Zn2SnO4 (space group P4122), interstitial B, with the pure elements as reservoirs; HSE06 (remark: a lower state may be missing; not checked against measurements); formation energy (E_F = E_g/2): -2.63 eV; favoured charge state with the Fermi energy at the middle of the band gap: 3 e; formation energy E_f of the defect with charge +3 for a Fermi level at the top of the valence band: -7.60 eV
hexagonal MoTe2, W interstitial defect, atoms exchanged with reservoirs of the pure elements; rev-vdW-DF2 with HSE06 band edges (remark: a lower state may be missing; not checked against measurements); formation energy (E_F = E_g/2): 3.08 eV; favoured charge state with the Fermi energy at the middle of the band gap: 1 e
cubic ordered Mg0.25Zn0.75Se (space group #215), H-for-Se substitution, ordered alloy, elemental reference states for all atomic chemical potentials; rev-vdW-DF2 with HSE06 band edges (remark: not checked against measurements); formation energy (E_F = E_g/2): 2.57 eV; favoured charge state with the Fermi energy at the middle of the band gap: 1 e
α-Ga2O3 (space group #167), Ar interstitial defect, atoms exchanged with reservoirs of the pure elements; HSE06 (remark: a lower state may be missing; not checked against measurements); formation energy (E_F = E_g/2): 9.31 eV; favoured charge state with the Fermi energy at the middle of the band gap: 2 e; formation energy E_f of the defect with charge +2 for a Fermi level at the top of the valence band: 4.68 eV; formation energy E_f of the defect with charge 0 for a Fermi level at the top of the valence band: 9.83 eV
tetragonal O4SiZr (space group #141), vanadium-for-Zr substitution, atoms exchanged with reservoirs of the pure elements; rev-vdW-DF2 with HSE06 band edges (remark: not checked against measurements); formation energy (E_F = E_g/2): 5.39 eV; favoured charge state with the Fermi energy at the middle of the band gap: 0.00 e
cubic ordered In0.25Al0.75P (space group #215), Sc-for-Al substitution, ordered alloy, elemental reference states for all atomic chemical potentials; r2SCAN with HSE06 band edges (remark: not checked against measurements); formation energy (E_F = E_g/2): -0.47 eV; favoured charge state with the Fermi energy at the middle of the band gap: 0.00 e
orthorhombic Bi2O9SrTa2 (space group #36), N interstitial defect, atoms exchanged with reservoirs of the pure elements; rev-vdW-DF2 with HSE06 band edges (remark: a lower state may be missing; not checked against measurements); formation energy (E_F = E_g/2): 2.53 eV; favoured charge state with the Fermi energy at the middle of the band gap: 3 e
triclinic ordered GeSe0.25S0.75 (space group #2), Br-for-Se substitution, ordered alloy, elemental reference states for all atomic chemical potentials; rev-vdW-DF2 with HSE06 band edges (remark: not checked against measurements); formation energy (E_F = E_g/2): 0.30 eV; favoured charge state with the Fermi energy at the middle of the band gap: 1 e
macedonite (O3PbTi), Li-for-Pb substitution, atoms exchanged with reservoirs of the pure elements; HSE06 (remark: not checked against measurements); formation energy (E_F = E_g/2): -1.57 eV; favoured charge state with the Fermi energy at the middle of the band gap: -1 e; formation energy E_f of the defect with charge -1 for a Fermi level at the top of the valence band: -0.01 eV
tetragonal ordered AlSb0.5As0.5 (space group #115), Au interstitial defect, ordered alloy, elemental reference states for all atomic chemical potentials; r2SCAN+rVV10 with HSE06 band edges (remark: a lower state may be missing; not checked against measurements); formation energy (E_F = E_g/2): 1.54 eV; favoured charge state with the Fermi energy at the middle of the band gap: 1 e
zinc-blende CdTe (space group #216), B interstitial defect, atoms exchanged with reservoirs of the pure elements; HSE06 (remark: a lower state may be missing; not checked against measurements); formation energy (E_F = E_g/2): 3.73 eV; favoured charge state with the Fermi energy at the middle of the band gap: 1 e; formation energy E_f of the defect with charge +3 for a Fermi level at the top of the valence band: 2.10 eV; formation energy E_f of the defect with charge +1 for a Fermi level at the top of the valence band: 2.95 eV
rhombohedral Bi2Se3, B interstitial defect, atoms exchanged with reservoirs of the pure elements; r2SCAN+rVV10 with HSE06 band edges (remark: a lower state may be missing; not checked against measurements); formation energy (E_F = E_g/2): 1.00 eV; favoured charge state with the Fermi energy at the middle of the band gap: 3 e
rhombohedral BaO3Ti, Y-for-Ba substitution, atoms exchanged with reservoirs of the pure elements; HSE06 (remark: a hybrid suits this metal reservoir poorly; not checked against measurements); formation energy (E_F = E_g/2): -1.69 eV; favoured charge state with the Fermi energy at the middle of the band gap: 1 e; formation energy E_f of the defect with charge +1 for a Fermi level at the top of the valence band: -3.77 eV
monoclinic As2Te3, Pd interstitial defect, atoms exchanged with reservoirs of the pure elements; rev-vdW-DF2 with HSE06 band edges (remark: a lower state may be missing; not checked against measurements); formation energy (E_F = E_g/2): 0.05 eV; favoured charge state with the Fermi energy at the middle of the band gap: 0.00 e
tetragonal ordered Mg0.5Zn0.5Se (space group #115), Ti-for-Zn substitution, ordered alloy, elemental reference states for all atomic chemical potentials; r2SCAN+rVV10 with HSE06 band edges (remark: not checked against measurements); formation energy (E_F = E_g/2): -0.27 eV; favoured charge state with the Fermi energy at the middle of the band gap: 1 e
Mg3CdTe4 (space group P-43m), Mn on Mg's site, an ordered alloy, with the pure elements as reservoirs; HSE06 (remark: a hybrid suits this metal reservoir poorly; not checked against measurements); formation energy (E_F = E_g/2): 0.08 eV; favoured charge state with the Fermi energy at the middle of the band gap: 0.00 e; formation energy E_f of the defect with charge 0 for a Fermi level at the top of the valence band: 0.08 eV
cubic ordered Mg0.125Zn0.875Se (space group #216), P-for-Zn substitution, ordered alloy, 24g site, 4 Se nearest neighbours at a mean 2.46 Å, elemental reservoirs; HSE06 (remark: not checked against measurements); formation energy (E_F = E_g/2): 3.73 eV; favoured charge state with the Fermi energy at the middle of the band gap: 1 e; formation energy E_f of the defect with charge +3 for a Fermi level at the top of the valence band: 1.71 eV; formation energy E_f of the defect with charge +2 for a Fermi level at the top of the valence band: 2.04 eV; formation energy E_f of the defect with charge +1 for a Fermi level at the top of the valence band: 2.48 eV; formation energy E_f of the defect with charge 0 for a Fermi level at the top of the valence band: 4.16 eV
stibnite S3Sb2 (space group #62), As-for-S substitution, at the 4c position, 3 × Sb at ⟨d⟩ = 2.72 Å, Δμ = 0 for every species exchanged, relative to its elemental phase; rev-vdW-DF2 with HSE06 band edges (remark: not checked against measurements); formation energy (E_F = E_g/2): 1.14 eV; favoured charge state with the Fermi energy at the middle of the band gap: -1 e
tetragonal ordered In0.5Al0.5P (space group #115), Ir-for-In substitution, atoms exchanged with reservoirs of the pure elements; rev-vdW-DF2 with HSE06 band edges (remark: not checked against measurements); formation energy (E_F = E_g/2): 1.62 eV; favoured charge state with the Fermi energy at the middle of the band gap: 0.00 e
Ga3AlP4 (space group P-43m), Ta on Al's site, an ordered alloy, with the pure elements as reservoirs; rev-vdW-DF2 with HSE06 band edges (remark: not checked against measurements); formation energy (E_F = E_g/2): 2.80 eV; favoured charge state with the Fermi energy at the middle of the band gap: 0.00 e
cubic ordered In0.75Al0.25As (space group #215), Gd-for-In substitution, ordered alloy, elemental reference states for all atomic chemical potentials; r2SCAN+rVV10 with HSE06 band edges (remark: the guest's 4f shell is frozen; not checked against measurements); formation energy (E_F = E_g/2): -1.09 eV; favoured charge state with the Fermi energy at the middle of the band gap: 0.00 e
hexagonal InN, Ba-for-In substitution, atoms exchanged with reservoirs of the pure elements; r2SCAN with HSE06 band edges (remark: an unsure finite-size correction; not converged with the cell's size; not checked against measurements); formation energy (E_F = E_g/2): 1.41 eV; favoured charge state with the Fermi energy at the middle of the band gap: 0.00 e
monoclinic ordered In0.125Al0.875N (space group #8), Sc-for-Al substitution, atomically ordered alloy, substitution at the 2a Wyckoff site, 4 neighbouring N atoms, average site–N distance 1.91 Å, atoms exchanged with the pure elements; rev-vdW-DF2 with HSE06 band edges (remark: not checked against measurements); formation energy (E_F = E_g/2): -0.08 eV; favoured charge state with the Fermi energy at the middle of the band gap: 0.00 e
HfZrO4 (space group Cmmm), Sr on Hf's site, with the pure elements as reservoirs; HSE06 (remark: a hybrid suits this metal reservoir poorly; not checked against measurements); formation energy (E_F = E_g/2): 4.43 eV; favoured charge state with the Fermi energy at the middle of the band gap: -2 e; formation energy E_f of the defect with charge +1 for a Fermi level at the top of the valence band: 7.75 eV; formation energy E_f of the defect with charge -2 for a Fermi level at the top of the valence band: 9.79 eV
YAl3N4 (space group Cm), Ag on Al's site, an ordered alloy, on the 2a site with 4 N neighbours at a mean 1.96 Å, with the pure elements as reservoirs; HSE06 (remark: not checked against measurements); formation energy (E_F = E_g/2): 5.20 eV; favoured charge state with the Fermi energy at the middle of the band gap: -2 e; formation energy E_f of the defect with charge +4 for a Fermi level at the top of the valence band: 3.93 eV; formation energy E_f of the defect with charge +3 for a Fermi level at the top of the valence band: 4.40 eV; formation energy E_f of the defect with charge 0 for a Fermi level at the top of the valence band: 6.74 eV; formation energy E_f of the defect with charge -1 for a Fermi level at the top of the valence band: 7.59 eV
rock-salt PbSe (space group #225), Y-for-Pb substitution, atoms exchanged with reservoirs of the pure elements; HSE06 (remark: a hybrid suits this metal reservoir poorly; not checked against measurements); formation energy (E_F = E_g/2): -3.91 eV; favoured charge state with the Fermi energy at the middle of the band gap: 1 e; formation energy E_f of the defect with charge +1 for a Fermi level at the top of the valence band: -4.27 eV
GaAl3P4 (space group P-43m), Ca on Ga's site, an ordered alloy, with the pure elements as reservoirs; rev-vdW-DF2 with HSE06 band edges (remark: not converged with the cell's size; not checked against measurements); formation energy (E_F = E_g/2): 0.54 eV; favoured charge state with the Fermi energy at the middle of the band gap: -1 e
cubic ordered AlSb0.125As0.875 (space group #216), P interstitial defect, ordered alloy, elemental reference states for all atomic chemical potentials; r2SCAN with HSE06 band edges + a polaron self-interaction correction (remark: a lower state may be missing; not checked against measurements); formation energy (E_F = E_g/2): 2.93 eV; favoured charge state with the Fermi energy at the middle of the band gap: 0.00 e
fluorite CaF2, Bi-for-Ca substitution, atoms exchanged with reservoirs of the pure elements; r2SCAN with HSE06 band edges (remark: not checked against measurements); formation energy (E_F = E_g/2): 5.66 eV; favoured charge state with the Fermi energy at the middle of the band gap: 1 e
cubic ordered Ga0.875Al0.125As (space group #216), K-for-Al substitution, ordered alloy, elemental reference states for all atomic chemical potentials; HSE06 (remark: not checked against measurements); formation energy (E_F = E_g/2): 3.90 eV; favoured charge state with the Fermi energy at the middle of the band gap: -1 e; formation energy E_f of the defect with charge -1 for a Fermi level at the top of the valence band: 4.64 eV; formation energy E_f of the defect with charge -2 for a Fermi level at the top of the valence band: 5.46 eV
rhombohedral MoS2, Pd-for-Mo substitution, atoms exchanged with reservoirs of the pure elements; r2SCAN+rVV10 with HSE06 band edges (remark: a lower state may be missing; not checked against measurements); formation energy (E_F = E_g/2): 5.11 eV; favoured charge state with the Fermi energy at the middle of the band gap: -1 e
zinc-blende BP (space group F-43m), Sr on B's site, with the pure elements as reservoirs; HSE06 (remark: not converged with the cell's size; not checked against measurements); formation energy (E_F = E_g/2): 7.79 eV; favoured charge state with the Fermi energy at the middle of the band gap: 0.00 e; formation energy E_f of the defect with charge +1 for a Fermi level at the top of the valence band: 7.32 eV; formation energy E_f of the defect with charge 0 for a Fermi level at the top of the valence band: 7.79 eV; formation energy E_f of the defect with charge -1 for a Fermi level at the top of the valence band: 8.85 eV